Computed values

At the MACE-MPA-0 (machine-learned potential) level, the (100) surface of V7Si [I4/mmm] (6.3 Å film) shows a surface energy γ of 2.38 J/m^2. According to DFT (r2SCAN), As_{Nb} in wolframite indium niobate (1 in 4) has a substitution energy of 6.10 eV. At the DFT (PBEsol) level, a neutral Co vacancy (site 3 of 3) in Co5Ge [Cmmm] (36-atom cell, Co-rich) shows a formation energy E_f of 1.74 eV. According to r2SCAN+SOC, Ir3CuZn4 [I4/mmm] has a theoretical band gap of 0.00 eV. According to HISS, PtNi3 [R-3m] has a magnetic moment of 0.82 μB/atom. As measured, Ni0.75Pt0.25 (alloy) has a saturation moment per atom of 0.44 μB. According to DFT (r2SCAN), K7NaO4 [Imm2] has an average volume per atom of 24.2 Å³ per atom. At the WC level, La2Zn4InGa [Pmm2] shows an electronic density of states near the Fermi level (within about 0.4 eV) of 0.482 states/eV per atom. According to DFT-LDA, Al_{Sn} (next to 6 S) in Sn5S6Se4 [Cm] (1 in 10) has a substitution energy of -1.04 eV. At the DFT (PBEsol) level, La_{Y} (next to 6 Se) in Y4Se3S [Pm-3m] (1 in 16) (remark: doubtful: the average over energy may be far from the value at the Fermi level itself, and can even change the other way) shows an electronic density of states near the Fermi level (within about 0.4 eV) of 0.492 states/eV per atom. According to DFT (r2SCAN), Ti4C3As [C2/m] has a unit-cell parameter a of 5.460 Å, a unit-cell parameter b of 3.149 Å, a lattice parameter c of 11.09 Å, a crystal density of 5.340 g cm⁻³, a mean NN distance of 2.196 Å and a mean separation ⟨d⟩ between arsenic and its 6 closest neighbors of 2.626 Å. At the r2SCAN-L level, a neutral O vacancy in RbH4VO2F4 [C2/c] (24-atom cell, from the pure elements) (remark: doubtful: it includes the strain energy of another functional's geometry) shows a formation energy E_f of 3.84 eV. According to DFT (PBEsol), Ti5Ge3N [P63/mcm] has an electronic density of states near the Fermi level (within about 0.4 eV) of 0.578 states/eV per atom. At the DFT (PBEsol) level, ScRh6Ga5 [Cmmm] (remark: without LO-TO splitting) shows an ω_max(Γ) of 296 cm⁻¹. According to MACE-MPA-0 (machine-learned potential), Ga_{Cr} in cubic Laves phase NbCr2 (1 in 16) has a substitution energy of -0.50 eV. At the hybrid DFT (HSE06) level, In_{Sn} in Pb4SnSeTe4 [R-3m] (1 in 4) shows a theoretical energy separation between the highest filled and lowest empty states of 0.000 eV. At the M08-SO level, CsRbS2 [Imm2] shows a theoretical widest band gap in the vicinity of the Fermi level of 4.054 eV and a theoretical energy separation between the highest filled and lowest empty states of 4.054 eV. At the TASK level, Re_{Bi} in Bi2Ge3O9 [P6_3/m] (1 in 4) shows a M_tot per cell of 2 Bohr magnetons and a highest spin moment of any atom of 1.905 Bohr magnetons. At the DFT (r2SCAN) level, the PdIn4(1 0 1) surface [P4/nbm] (6.4 Å film) shows an electronic density of states near the Fermi level (within about 0.2 eV) of 0.438 states/eV per atom. According to DFT (r2SCAN), Bi_{Mg} (site 2 of 2) in Mg3HgS4 [Pmn2_1] (1 in 12) has a substitution energy of 4.22 eV. According to SOGGA, a two-dimensional (2D) nanosheet of Ge6SnSe8 [R-3] (1 layer) has an ionisation energy of 5.36 eV. According to DFT (r2SCAN), Pb substituting for Bi in Ba4ScBi3O12 [Im-3m] (1 in 6) has a substitution energy of 0.07 eV. At the OFR2 level, Nb5Mo4Al [P4/mmm] (remark: doubtful: it includes the strain energy of another functional's geometry) shows an E_f of -0.15 eV/atom. At the GFN1-xTB (tight binding) level, neutral Pt_{Ti} (site 1 of 2) in Ti2SnPtS8 [P3m1] (36-atom cell) (remark: doubtful: it relaxed to a cell whose proportions differ from the given one's by over 8%) shows a theoretical energy separation between the highest filled and lowest empty states of 0.000 eV. At the hybrid DFT (HSE06) level, LiBC2O4F2 [Cmcm] shows a theoretical widest band gap in the vicinity of the Fermi level of 5.704 eV and a theoretical energy separation between the highest filled and lowest empty states of 5.704 eV. At the hybrid DFT (HSE06) level, Ta substituting for Zr in ZrIn2Ga [P4/mmm] (1 in 8) shows an electronic density of states near the Fermi level (within about 0.4 eV) of 0.348 states/eV per atom. At the vdW-DF2 level, neutral V_{In} in In2TeS4 [I4/m] (28-atom cell, from the pure elements) (remark: doubtful: it includes the strain energy of another functional's geometry) shows a formation energy E_f of 3.02 eV. According to DFT (PBEsol), neutral V_{Mo} in Ti2MoRu [P4/mmm] (32-atom cell) has an electronic density of states near the Fermi level (within about 0.4 eV) of 0.915 states/eV per atom. At the DFT (r2SCAN) level, Ni_{Cr} (site 1 of 3) in Cr3HfTi2N6 [P3m1] (1 in 12) shows a unit-cell parameter a of 3.034 Å, a lattice parameter c of 14.48 Å, a mean distance between the dopant and its 6 nearest neighbours of 2.144 Å and a change in average atomic volume of 0.159 %. According to MS-PBEl, the SrRhSn(1 0 0) surface [P4/nmm] (6.7 Å film) has an electron work function of 2.75 eV. According to DFT (PBEsol), Bi substituting for Ca in orthorhombic CaVO3 [Pnma] (1 in 8) has an electronic density of states near the Fermi level (within about 0.4 eV) of 0.400 states/eV per atom and a highest spin moment of any atom of 0.390 Bohr magnetons. At the SevenNet-0 (machine-learned potential) level, InGaNAs [P3m1] shows an E_f of -0.05 eV/atom. At the DFT (r2SCAN) level, the HgSn3SbAs(1 0 0) surface [P2_1/m] (8.7 Å film) shows an electronic density of states near the Fermi level (within about 0.2 eV) of 0.342 states/eV per atom.